Computed values

Crystal, Space group, System, Functional, Remark, Result
Zr2NbSe6, C2/m, "sheet, 2 layers", HSE06+D3(BJ), -, computed bandgap 0.00 eV
trigonal BiGe2InTe5, P3m1, "neutral germanium-on-indium antisite defect, 36-atom cell, from the pure elements", rVV10, -, E_f 0.17 eV
triclinic copper tungstate, -, "iridium-on-tungsten substitution, 1 in 4", r2SCAN, "not the ground state; doubtful: the moment doesn't fit the electron count, so bands are partly filled on this k-mesh", net spin magnetisation per cell 6.721 Bohr magnetons; largest single-site spin moment (m_max) 1.033 Bohr magnetons
Co5GaBC, Imm2, -, r2SCAN, doubtful, isotropic shear modulus μ (Hill approximation) 90.32 GPa; aggregate Young's modulus Y (VRH) 235.8 GPa; Co5GaB2–Co5GaC2 mixing energy (Immm endmembers as reference) 7.145 meV/atom; Voigt-Reuss-Hill Poisson ratio ν_VRH 0.305; longitudinal sound velocity v_l (polycrystalline) 6.235 km s⁻¹; polycrystalline transverse sound velocity 3.302 km s⁻¹